First-principles data

Formula, Symmetry, Method, Remark, Electron band mass [m₀]
monoclinic CaSr4Se3S2, Cm, DFT-PBEsol, doubtful, 0.39
hexagonal MgPdO3, P6322, DFT (r2SCAN), doubtful, 1.50
orthorhombic FrPdH, Cmcm, r2SCAN+rVV10, -, 0.55
monoclinic Sb2Te2O7, C2/m, DFT (r2SCAN), doubtful, 1.24
rhombohedral LiIrTe2, R-3m, DFT-PBEsol, -, 0.47
cubic InB3N4, P-43m, GFN1-xTB (tight binding), -, 0.65
triclinic Zn3CdAl2P2N8, P1, SG4, -, 0.32
monoclinic CuCdScS3, Cm, TASK, doubtful, 1.21